DFT results

Within r2SCAN+U, Hf1 I6 V1 [P3̄1m] is found to have a density of 5.00 g/cc and an energy relative to the most stable decomposition products of -1 meV atom⁻¹. Within r²SCAN, SnGeO4 [Cmmm] is found to have a density of 6.62 g/cc, an energy relative to the most stable decomposition products of 51 meV atom⁻¹ and a cohesive energy of 4.88 eV/atom. Within r2SCAN+rVV10, Ge1 Hg2 Se4 [I4̄] is found to have a density of 7.10 g/cc, an energy relative to the most stable decomposition products of -13 meV atom⁻¹ and a cohesive energy of 2.62 eV/atom. In experiments on it, the density is 7.09 g/cm³ (tetragonal, low-temperature modification, direct experimental density, not X-ray). MgCdO2 [I41/amd] was studied in r²SCAN, where its density equals 6.17 g/cc, its energy relative to the most stable decomposition products equals 88 meV atom⁻¹ and its cohesive energy equals 4.14 eV/atom. Within r²SCAN, Ge1 S5 Sc7 [Cmcm] is found to have a density of 3.77 g/cc, an energy relative to the most stable decomposition products of 15 meV atom⁻¹, a cohesive energy of 5.41 eV/atom and an electronic DOS g(EF) of 0.60 per eV per atom. orthorhombic yttrium manganate [Pnma] was studied in r²SCAN, where its density equals 5.65 g/cc, its energy relative to the most stable decomposition products equals -24 meV atom⁻¹ and its cohesive energy equals 6.20 eV/atom. Experimentally, YMnO3 (hexagonal, P63cm) has a density of 5.14 g/cm³ (single crystal). Within r²SCAN, Ca2FeAlO5 [Ima2] is found to have a density of 3.75 g/cc, an energy relative to the most stable decomposition products of 7 meV atom⁻¹ and a cohesive energy of 5.82 eV/atom. When it is measured, the density is 3.77 g/cm³. Al5 Co1 Mn1 [P4/mmm] was studied in r²SCAN, where its density equals 4.01 g/cc, its energy relative to the most stable decomposition products equals 47 meV atom⁻¹, its cohesive energy equals 3.98 eV/atom and its electronic DOS g(EF) equals 0.28 per eV per atom. LaThCo4 [R3m] was studied in r²SCAN, where its density equals 10.21 g/cc, its energy relative to the most stable decomposition products equals 107 meV atom⁻¹, its cohesive energy equals 4.78 eV/atom and its electronic DOS g(EF) equals 0.52 per eV per atom. Nb1 O4 Si1 [I4₁/amd] was studied in r²SCAN, where its density equals 4.80 g/cc, its energy relative to the most stable decomposition products equals 101 meV atom⁻¹ and its cohesive energy equals 6.55 eV/atom. Within r²SCAN, ThMoSi2 [Cmcm] is found to have a density of 8.32 g/cc, an energy relative to the most stable decomposition products of 67 meV atom⁻¹, a cohesive energy of 5.75 eV/atom and an electronic DOS g(EF) of 0.65 per eV per atom. TaMnPt6 [P4/mmm] was studied in r²SCAN, where its density equals 19.03 g/cc, its energy relative to the most stable decomposition products equals 12 meV atom⁻¹, its cohesive energy equals 6.34 eV/atom and its electronic DOS g(EF) equals 0.46 per eV per atom. Al1 Fe6 Ga2 [C2/m] was studied in r²SCAN, where its density equals 7.40 g/cc, its energy relative to the most stable decomposition products equals 27 meV atom⁻¹, its cohesive energy equals 4.27 eV/atom and its electronic DOS g(EF) equals 0.41 per eV per atom. Within r²SCAN, τ1-Fe₃Al₃Si₂ is found to have a density of 5.07 g/cc, an energy relative to the most stable decomposition products of 95 meV atom⁻¹, a cohesive energy of 4.45 eV/atom and an electronic DOS g(EF) of 0.33 per eV per atom. Within r2SCAN+rVV10, Ba4 Mg1 N6 Si2 [Fddd] is found to have a density of 5.25 g/cc, an energy relative to the most stable decomposition products of -10 meV atom⁻¹ and a cohesive energy of 5.00 eV/atom. Li1 Na1 S1 [P4/nmm] was studied in r²SCAN, where its density equals 1.97 g/cc, its energy relative to the most stable decomposition products equals -10 meV atom⁻¹ and its cohesive energy equals 3.27 eV/atom. In2AlAsS3 [Cm] was studied in r2SCAN+rVV10, where its density equals 3.89 g/cc, its energy relative to the most stable decomposition products equals 113 meV atom⁻¹ and its cohesive energy equals 3.76 eV/atom. Within r2SCAN+U, Cu3 Mg1 O14 V4 [P1] is found to have a density of 3.64 g/cc and an energy relative to the most stable decomposition products of 4 meV atom⁻¹. Within r²SCAN, Ca2 Ir3 Mn1 [R3̄m] is found to have a density of 11.05 g/cc, an energy relative to the most stable decomposition products of -31 meV atom⁻¹, a cohesive energy of 5.29 eV/atom and an electronic DOS g(EF) of 0.75 per eV per atom. Ag2InAlSe4 [I-4] was studied in r²SCAN, where its density equals 5.31 g/cc, its energy relative to the most stable decomposition products equals 1 meV atom⁻¹ and its cohesive energy equals 3.37 eV/atom. S2 Sc4 Te1 [Cmcm] was studied in r²SCAN, where its density equals 4.32 g/cc, its energy relative to the most stable decomposition products equals 26 meV atom⁻¹, its cohesive energy equals 5.06 eV/atom and its electronic DOS g(EF) equals 0.60 per eV per atom. Within r²SCAN, ordered Sr₀.₂₅Ca₀.₇₅O [Cmmm] is found to have a density of 3.86 g/cc, an energy relative to the most stable decomposition products of 29 meV atom⁻¹ and a cohesive energy of 5.55 eV/atom. Within r²SCAN, Fe3 Ge1 Ta2 [P6₃/mmc] is found to have a density of 12.22 g/cc, an energy relative to the most stable decomposition products of -39 meV atom⁻¹, a cohesive energy of 5.87 eV/atom and an electronic DOS g(EF) of 0.88 per eV per atom. Within r²SCAN, Mg1 P2 [Pna2₁] is found to have a density of 2.07 g/cc, an energy relative to the most stable decomposition products of 63 meV atom⁻¹ and a cohesive energy of 3.31 eV/atom.